First-principles data

We ran PBE0-D3(BJ) on r²SCAN+rVV10 geometries on one H2O molecule in Al2O3 (amorphous) (remark: not checked against measurements; a learned potential made the glass; for the intact gas, which may also react with the glass) and found that its insertion energy at the most favorable site (from the gas phase, negative when bound, median across 5 cells) is -0.87 eV. We ran r²SCAN+rVV10 on one Kr atom in amorphous SiO2 of ordinary density, built by bond switching (remark: not checked against measurements; the glass is a bond-switching model) and found that its insertion energy at the most favorable site (from the gas phase, negative when bound, median across 5 cells) is -0.29 eV and its ZPE-corrected solution energy at the most stable site (relative to the free gas, negative if bound, median of 5 cells) is -0.28 eV. We ran PBE0-D3(BJ) on r²SCAN+rVV10 geometries on one HCl molecule in PSG with a 1:8 P:Si atomic ratio (modeled as Si32P4O74) (remark: not checked against measurements; the glass is a bond-switching model; for the intact gas, which may also react with the glass) and found that its insertion energy at the most favorable site (from the gas phase, negative when bound, median across 5 cells) is -0.45 eV. When one Xe atom in hydrogenated amorphous silicon carbide (SiC:H) with 42% H (modelled as Si40C44H60) is calculated with PBE0-D3(BJ) on r²SCAN+rVV10 geometries (remark: not checked against measurements; the glass is a bond-switching model), the insertion energy at the most favorable site (from the gas phase, negative when bound, median across 5 cells) is 0.38 eV. We ran r²SCAN on r²SCAN+rVV10 geometries on one He atom in p-OSG (SiCOH) with 2 CH3 per 3 Si (cell composition Si27C18O45H54) (remark: not checked against measurements; the glass is a bond-switching model) and found that its insertion energy at the most favorable site (from the gas phase, negative when bound, median across 5 cells) is 0.00 eV. We ran r²SCAN on r²SCAN+rVV10 geometries on one CO molecule in hydrogenated amorphous silicon, with 10% H (modelled as H12Si108) (remark: not checked against measurements; a learned potential made the glass; for the intact gas, which may also react with the glass) and found that its insertion energy at the most favorable site (from the gas phase, negative when bound, median across 5 cells) is 0.22 eV. We ran rev-vdW-DF2 on r²SCAN+rVV10 geometries on one HF molecule in borophosphosilicate glass (Si28B6P4O75, B:P:Si = 3:2:14) (remark: not checked against measurements; the glass is a bond-switching model; for the intact gas, which may also react with the glass) and found that its insertion energy at the most favorable site (from the gas phase, negative when bound, median across 5 cells) is -0.58 eV. We ran r²SCAN on r²SCAN+rVV10 geometries on one Kr atom in organosilicate glass (SiCOH) with 25% of its bridges as Si-CH2-Si (Si32C16O48H32 model) (remark: not checked against measurements; the glass is a bond-switching model) and found that its insertion energy at the most favorable site (from the gas phase, negative when bound, median across 5 cells) is -0.07 eV.